Simulation summary

DD-r²SCANH with spin-orbit coupling gives monoclinic Na5AgGe2S7 (space group C2/c, #15) a DD-r2SCANH minimum direct gap minus fundamental gap of 0.00 eV.